Q: What does ωB97M-V//r2SCAN+rVV10 with a CCSD(T) cluster correction give for the reaction O-H* + O-SiMe2Cl* → (O)2SiMe2* + HCl (later ligand exchange; following O-H* + SiMe2Cl2 → O-SiMe2Cl* + HCl; the grafted Si is bonded to one O of the surface) on amorphous SiO₂ with a surface OH concentration of 4.1 per nm² (A = 1.45 nm² per surface cell) (remark: r2SCAN+rVV10 missed its lab check on barriers; one patch of a glass that a learned potential made)?
A: The activation barrier is 1.38 eV and the reverse activation energy from the adsorbed products is 1.18 eV.